We ran ADP (force field) on ZrNb2 (Fmmm) (remark: doubtful: it relaxed to a cell whose proportions differ from the given one's by over 8%) and found that its lowest optical phonon at the zone centre (negative if imaginary) is 80.33 cm⁻¹.